Computed values

La5Si3O (P63/mcm), F substituting for O, 1 in 4 by DFT-HSE06 => substitution energy E_sub 0.1 eV